Computed values

Q: What does HISS give for monoclinic Nb2RuTa2 [C2/m] (remark: doubtful: it includes the strain energy of another functional's geometry)?
A: The mixing energy relative to Nb4Ru and Ta4Ru in the R-3m structure is -67.25 meV/atom.